HSE06 gives IrAuS4 [P2/m, monoclinic] (+0.75% isotropic strain within the (001) plane) a unit-cell parameter a of 4.568 Å, a lattice parameter b of 3.577 Å, a cell length c of 7.005 Å, a mass density of 7.506 g/cc, a mean nearest-neighbour (NN) spacing of 2.282 Å and a minimum first-shell distance around Ir of 2.363 Å.
HSE06 predicts that ZnIrF6 [P-31c, trigonal] has a lowest optical phonon frequency at Γ (imaginary shown as negative) of 40.18 cm⁻¹.